With rev-vdW-DF2, we obtain for cyclo[C(CH3)CHC(CH3)OSiO] adsorbed on Rh(111) a minimum adsorbate–surface Si–Rh distance of 2.26 Å, a d_max(C-C) within the adsorbate of 1.49 Å, a longest carbon-oxygen bond length in the adsorbate of 1.32 Å and a d_O–Si of the adsorbed species of 1.77 Å.

With rev-vdW-DF2, we obtain for SiClF adsorbate on Si-terminated RhSi(011) with the MnP structure (lattice axes b < a < c) a minimum adsorbate–surface Si–Rh distance of 2.33 Å, a d_F–Si of the adsorbed species of 1.61 Å and a d_Si–Cl of the adsorbed species of 2.09 Å.